* NaRhBi (space group #129): r2SCAN meta-GGA occupation n_4d per Rh atom 8.5, centroid of the occupied Rh 4d PDOS (EF = 0) -2.60 eV, occupation n_6s per Bi atom 1.7, centroid of the occupied Bi 6s PDOS (EF = 0) -11.63 eV, occupation n_6p per Bi atom 3.6, centroid of the occupied Bi 6p PDOS (EF = 0) -3.35 eV
* CsZn2(BO3)Cl2 (space group #155): r2SCAN meta-GGA occupation n_5p per Cs atom 6.0, DOS-weighted average of E − E_VBM over occupied Cs 5p states -6.36 eV, occupation n_3d per Zn atom 10, DOS-weighted average of E − E_VBM over occupied Zn 3d states -4.12 eV, occupation n_2p per B atom 1.0, DOS-weighted average of E − E_VBM over occupied B 2p states -4.36 eV
* GdAuAl4Ge2 (space group R-3m): r2SCAN meta-GGA occupation n_5d per Gd atom 2.1, centroid of the occupied Gd 5d PDOS (EF = 0) -3.09 eV, occupation n_4f per Gd atom 7.1, centroid of the occupied Gd 4f PDOS (EF = 0) -6.01 eV, occupation n_5d per Au atom 9.5, centroid of the occupied Au 5d PDOS (EF = 0) -6.91 eV
* ZnMo2O4 (space group #2): r²SCAN+U occupation n_3d per Zn atom 9.9, DOS-weighted average of E − E_VBM over occupied Zn 3d states -6.68 eV, occupation n_4d per Mo atom 3.9, DOS-weighted average of E − E_VBM over occupied Mo 4d states -3.90 eV, occupation n_2p per O atom 5.0, DOS-weighted average of E − E_VBM over occupied O 2p states -4.94 eV
* GdPdPtIn (space group #186): r2SCAN meta-GGA occupation n_5d per Pt atom 9.0, centroid of the occupied Pt 5d PDOS (EF = 0) -3.29 eV, occupation n_5s per In atom 1.2, centroid of the occupied In 5s PDOS (EF = 0) -6.12 eV, occupation n_5p per In atom 2.1, centroid of the occupied In 5p PDOS (EF = 0) -3.12 eV
* Hf6RuTe2 (space group #189): r2SCAN meta-GGA occupation n_5p per Te atom 4.1, centroid of the occupied Te 5p PDOS (EF = 0) -5.47 eV
* YRhSb2 (space group #129): r2SCAN meta-GGA occupation n_4d per Y atom 2.2, centroid of the occupied Y 4d PDOS (EF = 0) -2.91 eV, occupation n_4d per Rh atom 8.5, centroid of the occupied Rh 4d PDOS (EF = 0) -2.92 eV, occupation n_5s per Sb atom 1.6, centroid of the occupied Sb 5s PDOS (EF = 0) -9.87 eV
* SrInGa3 (space group Cmcm): r2SCAN meta-GGA occupation n_5s per In atom 1.1, centroid of the occupied In 5s PDOS (EF = 0) -5.34 eV, occupation n_5p per In atom 1.8, centroid of the occupied In 5p PDOS (EF = 0) -3.39 eV, occupation n_4s per Ga atom 1.1, centroid of the occupied Ga 4s PDOS (EF = 0) -6.71 eV
* ScCrTeO6 (space group #163): r²SCAN+U occupation n_5p per Te atom 1.2, DOS-weighted average of E − E_VBM over occupied Te 5p states -6.29 eV, occupation n_2p per O atom 5.0, DOS-weighted average of E − E_VBM over occupied O 2p states -3.38 eV
* BaPd2Bi2 (space group #11): r²SCAN+rVV10 occupation n_5p per Ba atom 6.0, centroid of the occupied Ba 5p PDOS (EF = 0) -13.68 eV, occupation n_4d per Pd atom 9.4, centroid of the occupied Pd 4d PDOS (EF = 0) -2.95 eV, occupation n_6s per Bi atom 1.8, centroid of the occupied Bi 6s PDOS (EF = 0) -11.10 eV
* Ba2Sr3LaTe6 (space group C2/m): r²SCAN+rVV10 occupation n_5p per Ba atom 6.0, centroid of the occupied Ba 5p PDOS (EF = 0) -14.64 eV, occupation n_5d per La atom 2.0, occupation n_4f per La atom 0.2, centroid of the occupied La 4f PDOS (EF = 0) -2.85 eV, occupation n_5s per Te atom 1.8
* IrCuCdH6 (space group C2): r2SCAN meta-GGA occupation n_5d per Ir atom 8.1, DOS-weighted average of E − E_VBM over occupied Ir 5d states -3.56 eV, occupation n_3d per Cu atom 9.8, DOS-weighted average of E − E_VBM over occupied Cu 3d states -1.93 eV, occupation n_4d per Cd atom 10, DOS-weighted average of E − E_VBM over occupied Cd 4d states -8.80 eV
* quadruple perovskite TbCu3Fe4O12: r²SCAN+U occupation n_5d per Tb atom 1.2, DOS-weighted average of E − E_VBM over occupied Tb 5d states -3.20 eV, occupation n_3d per Cu atom 9.1, DOS-weighted average of E − E_VBM over occupied Cu 3d states -3.94 eV, occupation n_3d per Fe atom 5.6, DOS-weighted average of E − E_VBM over occupied Fe 3d states -5.51 eV
* FeTi(PO4)2 (space group #11): r²SCAN+U occupation n_3d per Fe atom 6.2, DOS-weighted average of E − E_VBM over occupied Fe 3d states -3.17 eV, occupation n_3d per Ti atom 1.9, DOS-weighted average of E − E_VBM over occupied Ti 3d states -5.41 eV, occupation n_3p per P atom 1.0, DOS-weighted average of E − E_VBM over occupied P 3p states -7.00 eV
* CuTaF6 (space group C2/m): r²SCAN+rVV10 occupation n_3d per Cu atom 9.8, DOS-weighted average of E − E_VBM over occupied Cu 3d states -0.57 eV, occupation n_5d per Ta atom 2.0, DOS-weighted average of E − E_VBM over occupied Ta 5d states -7.87 eV, occupation n_2p per F atom 5.5, DOS-weighted average of E − E_VBM over occupied F 2p states -6.53 eV
* Sr2ZnRuO6 (space group #14): r2SCAN meta-GGA occupation n_3d per Zn atom 9.9, centroid of the occupied Zn 3d PDOS (EF = 0) -4.87 eV, occupation n_4d per Ru atom 5.4, centroid of the occupied Ru 4d PDOS (EF = 0) -4.87 eV, occupation n_2p per O atom 5.1, centroid of the occupied O 2p PDOS (EF = 0) -2.77 eV